DFT results

We ran PET-OMat-S (machine-learned potential) on Cd$_{6}$S$_{3}$Se$_{2}$Te [P2/m, no. 10] and found that its formation energy is -0.43 eV atom⁻¹. When Ge3C [R3m] is calculated with WC, the calculated band gap is 0.00 eV. We ran revPBE+D3(BJ) on ordered InSe$_{0.5}$S$_{0.5}$ [P$\bar{6}$m2, no. 187] and found that its electron effective mass is 0.10 m0. When W4S3Se5 [P3m1] (+2% biaxial strain in the (0001) plane, other dimensions held) is calculated with LDA, the hole eff. mass (directional harmonic avg.) is 0.726 m0. When ordered Sn$_{0.75}$Si$_{0.25}$ [P3m1, no. 156] ([0001] axis strained uniaxially by -0.75%) is calculated with PBE, the electronic DOS in a window of about ±0.2 eV centered on the Fermi energy is 0.087 states/eV per atom, the total energy per atom referenced to zero strain is 0.499 meV per atom and the σ$_{uniaxial}$ (tensile > 0) is -0.685 GPa. We ran PBE on a sheet of TaTe2 (remark: doubtful: it includes the strain energy of another functional's geometry) and found that its formation energy is -0.29 eV atom⁻¹. When LaNi$_{4}$Au [P$\bar{6}$m2, no. 187] is calculated with MACE-MPA-0 (machine-learned potential) (remark: without LO-TO splitting), the highest phonon wavenumber at q = 0 (without LO–TO splitting) is 238 cm-1. We ran PET-OMAD-S (machine-learned potential) on Hf3CN2 [P2/m] (+2% biaxial strain in the (100) plane) and found that its mean atomic volume is 12.0 Å³/atom. We ran LDA on Ti$_{8}$N$_{5}$ [P$\bar{4}$m2, no. 115] (remark: doubtful: it includes the strain energy of another functional's geometry) and found that its formation energy is -1.76 eV atom⁻¹. When Sc$_{2}$Pd$_{3}$Al$_{3}$ [P$\bar{4}$m2, no. 115] is calculated with PBEsol, the electronic DOS in a window of about ±0.2 eV centered on the Fermi energy is 0.731 states/eV per atom. When CsAuC$_{2}$N$_{2}$ [R$\bar{3}$, no. 148] is calculated with PBE, the electron effective mass is 0.93 m0. When Cu$_{2}$BiSbS$_{4}$ [P2$_{1}$/m, no. 11] is calculated with r²SCAN+D3(BJ) (remark: doubtful: it includes the strain energy of another functional's geometry), the formation energy is -0.39 eV atom⁻¹.